Simulation summary

[hybrid DFT (HSE06)] tetragonal GaZnAu2Sr [I-4m2], (100) facet, 8.6 Å film: theoretical energy band gap = 0.00 eV
[PBEsol+DMFT] monoclinic Co2HgCuS4 [P2/m]: theoretical energy band gap = 0.00 eV
[hybrid DFT (HSE06)] monoclinic Ga2STe2 [Cm]: theoretical energy band gap = 2.42 eV
[DFT (r2SCAN)] rhombohedral Au3CuIr4Ba8 [R3m]: theoretical energy band gap = 0.00 eV